Calculated properties

rev-vdW-DF2 run on Mo2ReS8W (Pmm2, orthorhombic) finished: volume = 17.8 Å³ per atom
rev-vdW-DF2 run on MoSe4V (P-6m2, hexagonal), constrained to the MoVS4 lattice finished: net moment = 0.08 μB per atom
SevenNet-l3i5 (machine-learned potential) run on FeMnNiPt (Pmmm, orthorhombic), biaxial ε_∥ = +0.8%, (010) plane finished: volume = 12.7 Å³ per atom
DFT (PBEsol) run on Ba2O6ScTa (P4/mmm, tetragonal) (remark: doubtful) finished: mean electronic relative permittivity = 5.168, long-wavelength refractive index (mean over directions) = 2.273
PBE+U run on kagome-staircase Mn3O8V2 finished: net moment = 0.39 μB per atom
DFT (PBE) run on HfN2Zr (P-6m2, hexagonal), constrained to the HfTiN2 lattice finished: density of states within about 0.2 eV of the Fermi level = 0.234 states/eV per atom, mean Fermi velocity = 5.081 10⁵ m/s
HSE06@PBE run on cubic ClCsO4 finished: calculated band gap = 7.22 eV
PET-MAD-S 1.6 (machine-learned potential) run on MgO2Sn (Pmm2, orthorhombic) finished: energy relative to the Imma order = 7.558 meV/atom
DFT (PBE) run on Hf3SSe4Te (Cm, monoclinic) (remark: doubtful: it includes the strain energy of another functional's geometry) finished: energy of formation = -1.28 eV per atom
PW91 run on O4TiZr (P-4m2, tetragonal) finished: energy of formation = -3.21 eV per atom [measured: O4TiZr (Pbcn): formation enthalpy = -2024.1 kJ/mol, or -3.4964 eV/atom (298 K)]
HSE06@PBE run on K3SbTe4 (R3c), -2.4% uniaxial strain along [11-20] finished: calculated smallest direct gap = 1.036 eV
DFT (r2SCAN) run on LaGdCuO4 (Cmcm) (remark: doubtful: it includes the strain energy of another functional's geometry) finished: energy of formation = -2.86 eV per atom
hybrid DFT (HSE06) run on Hf2S6Ti (P-3m1, trigonal) finished: calculated smallest direct gap = 1.347 eV
DFT (r2SCAN) run on CrMoN2 (P-3m1, trigonal), P-3m1 chemical order, 62% hetero-pairs (remark: doubtful) finished: net moment = 0.06 μB per atom
DFT (r2SCAN) run on In2AlN3 (I-4m2) finished: elastic constant C33 = 215.6 GPa, elastic constant C44 = 101.6 GPa, Poisson's ratio (Hill average) = 0.303, Vickers hardness (empirical estimate) = 11.03 GPa, longitudinal speed of sound in a polycrystal = 6.545 km/s, transverse speed of sound in a polycrystal = 3.478 km/s
hybrid DFT (HSE06) run on GeS2Sn (Pmn21, orthorhombic) finished: calculated band gap = 1.40 eV
PET-OMat-S (machine-learned potential) run on Ga2S3 (R-3c, rhombohedral) finished: shear modulus (Hill average) = 22.80 GPa, Young's modulus (Hill average) = 62.63 GPa, elastic constant C11 = 135.3 GPa, elastic constant C12 = 74.86 GPa, elastic constant C13 = 47.45 GPa, elastic constant C33 = 136.2 GPa
DFT (r2SCAN) run on Al6TaTi (P4/mmm, tetragonal) finished: density of states within about 0.2 eV of the Fermi level = 0.260 states/eV per atom
DFT (PBEsol) run on anatase-type O2Zr (I41/amd, tetragonal), biaxial ε_∥ = -2%, (110) plane (remark: doubtful) finished: hole mass (harmonic mean over directions) = 1.700 m_e
SevenNet-0+D3(BJ) (machine-learned potential) run on MgTe2Zn (Pmn21, orthorhombic) finished: lowest optical phonon at the zone centre (negative if imaginary) = 37.13 cm⁻¹
DFT (PBE) run on N2NbZr (P4/mmm, tetragonal), +1.5% [100] uniaxial strain finished: volume = 11.5 Å³ per atom
PBE+D3 run on Au3In (Pmmn, orthorhombic) (remark: doubtful: it includes the strain energy of another functional's geometry) finished: energy of formation = -0.13 eV per atom
SevenNet-l3i5 (machine-learned potential) run on In2Al5Sb7 (I-4m2) finished: elastic constant C44 = 18.42 GPa
rVV10 run on Li2PdAu (Fm-3m) finished: elastic constant C44 = 41.89 GPa, Poisson's ratio (Hill average) = 0.400
DFT (LDA) run on Cd4S3Se (Pm, monoclinic) finished: hole mass (harmonic mean over directions) = 0.280 m_e
DFT (PBE) run on AlAsIr2Pd2 (P4mm, tetragonal) finished: density of states within about 0.2 eV of the Fermi level = 0.560 states/eV per atom
DFT (PBE) run on Ca2Zn2S3Se (P3m1) (remark: without LO-TO splitting) finished: top optical phonon = 333 cm⁻¹
PET-OMAD-S+D3(BJ) (machine-learned potential) run on CaMgS2 (R-3m, rhombohedral) finished: energy of formation = -2.01 eV per atom
PET-OMAD-S (machine-learned potential) run on Ga2PAs (P3m1), +3% biaxial strain in the (0001) plane, other dimensions held finished: energy relative to the unstrained cell = 19.90 meV/atom, mean in-plane stress, positive in tension = 4.697 GPa
DFT (LDA) run on CoNiSi2 (P21, monoclinic), +2% [001] uniaxial strain finished: calculated band gap = 0.00 eV
DFT (PBE) run on KO8Ru4 (I4/m, tetragonal), +1% [001] uniaxial strain finished: density of states within about 0.4 eV of the Fermi level = 0.673 states/eV per atom, energy relative to the unstrained cell = 1.080 meV/atom, uniaxial stress, positive in tension = 3.280 GPa
SevenNet-l3i5 (machine-learned potential) run on YScAlN3 (P3m1) (remark: without LO-TO splitting) finished: top optical phonon = 701 cm⁻¹